DFT results

CoFeYGe2 (space group I-4m2) by DFT (r2SCAN) -> bulk resistivity times mean free path along the axis where the product is largest 64.5 ×10⁻¹⁶ Ω m²
AlScO3 perovskite, Sc_Al, in the growth limit that most favours this defect by r2SCAN with HSE06 band edges -> formation energy for EF in the middle of the band gap 1.14 eV
AuPt2Mg (space group I4/mmm), Mössbauer signal from 197Au nuclei by DFT (r2SCAN) -> Au quadrupole splitting -1.52 mm/s, main component Vzz of the EFG tensor at Au -14.3 ×10²¹ V/m², EFG asymmetry (Au) 0.00
IrRu2YB (space group P4/mmm) by DFT (r2SCAN) -> magnitude of e²qQ/h at the B site 0.129 MHz, maximum boron nuclear quadrupole resonance (NQR) frequency 0.064 MHz
rhombohedral SrCN2(01-12) with a tetragonal BaTiO3(110) overlayer by r2SCAN+rVV10 with HSE06 band edges -> valence band offset (film relative to the substrate) -0.50 eV, conduction band offset (film relative to the substrate) -1.63 eV
ordered Hf0.5Zr0.5O2 (space group P-1), Gd_Zr, in the growth limit that most favours this defect by r2SCAN with HSE06 band edges -> E_f(q = +1, EF = E_VBM) 1.38 eV, E_f(q = 0, EF = E_VBM) 2.08 eV, E_f(q = -1, EF = E_VBM) 2.85 eV
AuFeF6 (space group R-3) by r2SCAN+U -> main component Vzz of the EFG tensor at Au -0.99 ×10²¹ V/m², EFG asymmetry (Au) 0.00, magnitude of e²qQ/h at the Au site 13.1 MHz, maximum gold nuclear quadrupole resonance (NQR) frequency 6.53 MHz
wurtzite CdSe (space group P63mc), O on Se's site, in the growth that favours it most by r2SCAN+rVV10 with HSE06 band edges -> E_f(q = 0, EF = E_VBM) 0.79 eV
BiAg2SbSe4 (space group Imma), H_i by hybrid DFT (HSE06) -> (+/-) level relative to the valence band maximum 0.55 eV, (+/-) level's depth below the conduction band minimum 0.11 eV
Bi2OS2 (space group P4/nmm), O_S, 2c site (0.25, 0.25, 0.81), most favorable growth conditions for this defect by r2SCAN+rVV10 with HSE06 band edges -> formation energy for EF in the middle of the band gap 0.70 eV
cobaltkieserite (CoSO4·H2O), at a temperature of 300 K by r2SCAN+U -> 50% quantile of the κL-weighted phonon frequency distribution for a 100 nm grain size 80 1/cm
cubic ZrIr3(111) on a cubic SiC2N4(111) substrate by r2SCAN+rVV10 (remark: this method failed a lab check: work of separation) -> interfacial work of separation 1.34 J/m2
Ti2O9P2 (space group P-1), at a temperature of 300 K by DFT (r2SCAN) -> median heat-carrier MFP 15 nm, median phonon scattering time for heat-carrying modes 4.9 ps
YbIr3B2 (space group P6/mmm) by DFT (r2SCAN) -> magnitude of e²qQ/h at the B site 0.132 MHz, maximum boron nuclear quadrupole resonance (NQR) frequency 0.066 MHz
ZrFe4B2 (space group P42/mnm) by r2SCAN + spin-orbit coupling -> magneto-crystalline anisotropy energy density K_MCA 0.36 MJ/m³, magnetic anisotropy energy (MAE) 0.044 meV per magnetic atom, anisotropy field Ba 0.70 T, magnetic hardness parameter 0.52, theoretical maximum energy product 333 kJ/m³
Ba2Si (space group Pnma) by HSE06 + spin-orbit coupling -> S_undoped(900 K) -44 μV K⁻¹
Pa2MgRb2Te6 (space group C2/m) by r2SCAN+rVV10 -> avg. Bader vol. (Rb) 30.7 Å3, avg. Bader vol. (Mg) 7.2 Å3, avg. Bader vol. (Pa) 23.3 Å3, avg. Bader vol. (Te) 50.5 Å3
half-Heusler VRuSb (space group F-43m), electrons by HSE06 + spin-orbit coupling -> absolute Seebeck coefficient S(T = 600 K) at doping level N = 1e+18 cm⁻³ -734 μV K⁻¹, absolute Seebeck coefficient S(T = 600 K) at doping level N = 1e+19 cm⁻³ -536 μV K⁻¹, absolute Seebeck coefficient S(T = 600 K) at doping level N = 1e+20 cm⁻³ -340 μV K⁻¹, absolute Seebeck coefficient S(T = 600 K) at doping level N = 1e+21 cm⁻³ -164 μV K⁻¹
AuIrMg2 (space group P4/mmm), Mössbauer signal from 193Ir nuclei by DFT (r2SCAN) -> Ir quadrupole splitting -1.61 mm/s, main component Vzz of the EFG tensor at Ir -10.4 ×10²¹ V/m², EFG asymmetry (Ir) 0.00
SrAl2SiO3N2 (space group P212121) by DFT (r2SCAN) (remark: signs depend on the cell's orientation) -> ionic Pockels coefficient r41 -0.02 pm/V
Hf2Co2Pt2ZnAl (space group P-4m2) by DFT (r2SCAN) -> main component Vzz of the EFG tensor at Pt -1.49 ×10²¹ V/m², EFG asymmetry (Pt) 0.55
anhydrite (CaSO4), at a temperature of 600 K by DFT (r2SCAN) -> percent 4-phonon contribution to τ⁻¹ of heat-carrying phonons 25, percent of lattice heat conduction due to interband phonon tunneling 13
Ir2RhCo2 (space group Cmmm) by DFT (r2SCAN) -> main component Vzz of the EFG tensor at Ir -6.87 ×10²¹ V/m², EFG asymmetry (Ir) 0.69, magnitude of e²qQ/h at the Ir site 136 MHz, maximum iridium nuclear quadrupole resonance (NQR) frequency 73.0 MHz
Cd2Au4Ce (space group I4/mmm) by DFT (r2SCAN) -> main component Vzz of the EFG tensor at Au 10.2 ×10²¹ V/m², EFG asymmetry (Au) 0.14, magnitude of e²qQ/h at the Au site 135 MHz, maximum gold nuclear quadrupole resonance (NQR) frequency 68.0 MHz